Simulation summary

crystal & symmetry & system & theory & remark & result \\
\hline
baddeleyite-type HfO2 & - & titanium–yttrium defect pair (Ti(Hf)–Y(Hf)), charge 0, spin 1/2, about C1 symmetry, nucleus: Y with 7 O at 2.15 to 2.46 Å, part of the defect, 4.54 Å from the atom with the most spin & r2SCAN on HSE06 geometries & a lower, rearranged state exists; the isotropic part lacks core polarization & isotropic hyperfine constant a of yttrium-89 -7.26 MHz; ⁸⁹Y dipolar hyperfine coupling constant T (A∥ = A_iso + 2T) -1.76 MHz \\
Si(110), with one H on each top Si atom, then modified (added H: 3.2 per nm²) & - & recoil ejection of SiH3 from the surface, kick along the outward normal to the group SiH3 as a whole, which has 1 Si-Si bond to the surface and whose Si lies 0.91 Å below the highest atom, 1.25 nm² cell at 0 K & r2SCAN+rVV10 on r2SCAN geometries & the same calculation in r2SCAN missed its lab check on differences between elements' cohesive energies & E_removal (neutral SiH3 to infinite separation, unrelaxed) 3.04 eV \\
reaction MoO2(acac)2* → MoO2(acac)* + acac* on Mo(110) precovered with 1.1 acac per nm² & - & 1.75 nm² cell, acac: acetylacetonate & harmonic transition-state theory on RPBE//rev-vdW-DF2 & the program warned about an electronic state; the barrier may be far too high, as the path may not begin at the reactant's lowest pose; the search may have missed a lower arrangement of the layer; may be too fast, as any rise to the separated fragments isn't counted & lg(k_fwd/s⁻¹) at 200 °C 9.1; lg(k_fwd/s⁻¹) at 300 °C 9.8; lg(k_fwd/s⁻¹) at 400 °C 10.3 \\
•Si≡C3 defect near the interface of SiO2 on polar-face 4H-SiC in model 3 & - & 0.6 Å into the 4H-SiC from interface 1, the Si face, (0001), of 4H-SiC against SiO2, total charge 0, reaction: Si• + HCl → Si-Cl + H & r2SCAN+rVV10 + transition-state theory with a kT/h prefactor & one path at one site in one model; the released atom ends up bonded, not free; not checked against measurements & log10(k_forward [s⁻¹]), ZPE included, at 125 °C 6.5; log10(k_forward [s⁻¹]), ZPE included, at 400 °C 9.4; log10(k_reverse [s⁻¹]) at 125 °C, incl. ZPE -23.1; log10(k_reverse [s⁻¹]) at 400 °C, incl. ZPE -8.1 \\
non-crystalline Ga-Zn oxide of metal composition Ga:Zn = 1:1 & - & O atom (bonded to 1 Ga and 2 Zn at 1.83 to 1.93 Å), pristine, quenched model 7 & HSE06 on r2SCAN geometries & such values missed their lab check; a learned potential made the glass & ¹⁷O quadrupolar coupling constant C_Q 6.15 MHz \\
second intermediate in the aqueous cleavage of the In-O bond of [In(OH)3-OSi(OH)3]⁻ (a cluster model of a silicate of In) by H2O2 (keeping its O-O bond) & - & 3 further explicit waters, etchant at 1 mol/L, a path on which the metal first binds the new group; at this point: with the bond whole and a new group other than water on the metal & ωB97M-V/SMD//B3LYP-D4 & - & Wiberg bond order (WBO) of the indium–oxygen bond to the leaving group 0.18 \\
layered hexagonal (held flat) AlN with C on 2.08% of the anion sites and O on 2.08% of the anion sites & - & σ = 0, Al48CN46O supercell & r2SCAN & not checked against measurements & relative energy with respect to the wurtzite phase 219.0 meV per formula unit \\
non-polar Pbcn phase of HfO2 with 6.25% of the cations replaced by Y and 3.12% by Mo & - & σ = 0, single SQS configuration, Hf29Y2MoO64 & HSE06 on r2SCAN+rVV10 geometries & not checked against measurements & ΔE_HOMO relative to the polar Pca2_1 phase, aligned at the anions -0.35 eV; CBM relative to the polar Pca21 phase's CBM, anion-aligned 0.23 eV \\
amorphous InGaZnO4 with 6.9 OH per nm² & - & band of the bend of OH bonded to Ga and In (mixed with the C-C stretch of CH3 bonded to C; the higher in wavenumber of 2 such; 2 modes per cell) at the reacting site after the step O-H* + Si(OEt)4 → O-Si(OEt)3* + EtOH, 1.2 nm² cell & PBEsol & not checked against measurements; one small patch, and a learned potential made the glass; the product may have lower forms; rough, from few k-points & in-plane IR intensity per cell (x + y) 190 km/mol \\
orthorhombic (Pca2_1) Hf0.5Zr0.5O2(001) ferroelectric capacitor with W(110) electrodes at zero bias & - & 8 cation layers thick, ordered alloy, bcc W strained to match the film, abrupt single-domain model, polarization referenced to cubic fluorite, top interface with all outermost cations replaced by Sc and 1/2 O removed per outermost cation, polarization pointing away from that interface & RPBE on r2SCAN+rVV10 geometries & not checked against measurements & through-thickness electric field in the film (positive along P, negative against it) -2.0 MV/cm \\
monoclinic Ga2O3 & - & phosphorus incorporated on the oxygen sublattice (P(O)), on O bonded to 3 Ga at 1.91 Å on average, magnetization 0 μB per cell at charge +1 and 1 μB per cell at charge 0, not the lowest-energy form at charge +1 & r2SCAN & one charge is never the lowest (negative U) & ΔQ (+1/0) 5.59 amu^½ Å; maximum atomic displacement between charge states +1 and 0 0.87 Å \\
ZrO2:Sr,Nb (6.25 and 12.5 cat%, respectively) in the monoclinic P21/c phase & - & σ = 0, single SQS configuration, Zr26Nb4Sr2O64 & r2SCAN+rVV10 & not checked against measurements & energy above the polar orthorhombic phase (Pca2_1) -43.6 meV per formula unit \\
In-Ga-Zn oxide (amorphous, 1:4:1 metal atomic ratio) & - & Ga atom (neighbours O at 1.77, 1.83, 1.85 and 2.10 Å; nearest metal Ga at 2.79 Å; 2.94 Å from the defect) at an O vacancy (charge +2; the missing O was bonded to 3 Ga; nearest metals Ga at 2.3 Å, Ga at 2.3 Å, Ga at 2.9 Å, Zn at 3.0 Å and Ga at 3.0 Å) & HSE06 ΔSCF on r2SCAN geometries & not checked against measurements; a learned potential made the glass; includes a lasting rearrangement of the glass; without the cell's charged background, about 0.2 eV higher per unit of positive charge & XPS chemical shift ΔE_b of the Ga 2p level relative to its mean in the defect-free film 0.51 eV \\
WO3 (amorphous) & - & reaction W-O + H2O → W-OH + H-O of one molecule with one W-O bond, 3 typical bonds, averaged & r2SCAN on r2SCAN+rVV10 geometries & the same calculation in r2SCAN+rVV10 missed its lab check on reaction energies; a learned potential made the glass; its cells are open ones, with large voids; the search is unsure in glasses with a metal; at some sites the attacked bond doesn't fully break & product-state energy with the free molecule plus empty glass as the zero of energy (negative = more stable) 0.13 eV \\
V_Ga near the Al2SiO5/GaN(0001) interface & - & 6.1-Å depth in GaN relative to interface 1, (0001) (Ga-polar) GaN face adjoining Al2SiO5, bonded to 4 N atoms & HSE06 & one site in one model; the defect moves or rebonds away from this site; this method missed its lab check & (+2/0) charge transition level above the VBM of GaN 1.22 eV; E_CBM(GaN) − ε(+2/0) 1.99 eV; E(+2/0) − E_V, with E_V of amorphous Al2SiO5 2.00 eV; E_c − E(+2/0), amorphous Al2SiO5 3.71 eV \\
a-In2O3 & - & O atom (neighbours In at 2.13 Å (which has 5 O), In at 2.13 Å (5 O), In at 2.26 Å (6 O), In at 2.27 Å (6 O)), pristine, quenched model 5 & LAK ΔSCF on r2SCAN geometries & not checked against measurements; a learned potential made the glass & XPS chemical shift ΔE_b of the O 1s level relative to its mean in the defect-free film 0.56 eV \\
Rh(C2H4)2(acac) on Rh(111) with 5.7 NH nm⁻² preadsorbed & - & 1.57 nm² cell, acac: acetylacetonate & rev-vdW-DF2 & this method missed its lab check on clean surfaces & adsorption energy ΔE_ads (exothermic negative) -1.16 eV \\
In-Ga-Zn oxide (amorphous, 5:1:6 metal atomic ratio) & - & Zn atom (bonded to 4 O at 1.94 to 2.01 Å), pristine, quenched model 7 & HSE06 on r2SCAN geometries & such values missed their lab check; a learned potential made the glass & ⁶⁷Zn quadrupolar coupling constant C_Q -12.0 MHz \\
ZrSi2 (zirconium silicide) & Cmcm & vacancy-mediated ruthenium diffusion, on Zr's site, paired with a Zr vacancy, axes c < a < b & r2SCAN & - & QTAIM charge of Ru in the ground-state configuration -1.92 e; μ(Ru) in the lowest-energy state 0 μB; ΔV_rel (ground state) -2.7 Å³; shortest Ru–Si interatomic distance in the most stable configuration 2.27 Å \\
CH2C(C)CH adsorbed on Al/Cu-terminated θ-CuAl2(101) & - & - & rev-vdW-DF2 & - & net charge of the adsorbed species by Bader analysis -3.15 e; adsorption-induced work function change at a coverage of one adsorbate per 1.41 nm² -0.18 eV; highest harmonic wavenumber of the adsorbate 3059 cm^-1 \\
non-crystalline Ga-Zn oxide of metal composition Ga:Zn = 2:1 & - & O atom (bonded to 2 Ga and 2 Zn; 2.62 Å from the defect) at an O vacancy (charge +2; the missing O was bonded to 3 Ga and 1 Zn; nearest metals Ga at 2.4 Å, Ga at 2.4 Å, Ga at 2.5 Å, Zn at 2.7 Å and Zn at 3.0 Å) & r2SCAN & such values missed their lab check; a learned potential made the glass; includes a lasting rearrangement of the glass & ¹⁷O quadrupolar coupling constant C_Q 4.74 MHz; asymmetry parameter η of the electric field gradient tensor 0.50 \\
hydroxylated anatase TiO2(001), with 4.7 terminal OH per nm² & - & Cl atom (bonded to Al; accepting an H bond from O) of intact adsorbed AlMe2Cl, coverage 0.78 per nm² & r2SCAN ΔSCF on r2SCAN+rVV10 geometries & its lab check passed, but had no case like this; the real surface's full reconstruction is left out; at best metastable, as a reacted form is lower & Cl 2p3/2 BE (vs. E_vac of the adsorbate-free surface, one-point calibration to experiment) 203.76 eV \\
α-Al2O3 & R-3c & arsenic incorporated on the oxygen sublattice (As(O)), net magnetization 0 μB (q = +3), 1 μB (q = +2), metastable geometry for q = +3 & DD-r2SCAN & it has rearranged away from the named sites; one charge is never the lowest (negative U) & ΔQ (+3/+2) 3.82 amu^½ Å; maximum atomic displacement between charge states +3 and +2 0.36 Å \\
In-Ga-Zn oxide (amorphous, 1:2:1 metal atomic ratio) & - & O atom (neighbours Ga at 1.81 Å (which has 4 O), Ga at 1.85 Å (4 O), Zn at 1.98 Å (4 O)), sample from quench run 5, no defects, structurally rearranged to lower energy, line broadening of 1 eV, absolute energy scale set by the measured peak of ZnO & r2SCAN with half a core hole & such values missed their lab check; a learned potential made the glass & O K-edge onset energy (σ = 0.25 Mb) 532.87 eV; O K-edge XAS centroid (528–548 eV) 539.51 eV; E_peak (O K-edge XAS, peak 1 of 4) 535.2 eV; E_peak (O K-edge XAS, 2nd of 4 peaks) 537.4 eV; O K-edge absorption peak energy (3rd of 4 peaks) 540.1 eV; X-ray absorption peak energy E_p (O K edge, 4th of 4 peaks) 543.3 eV \\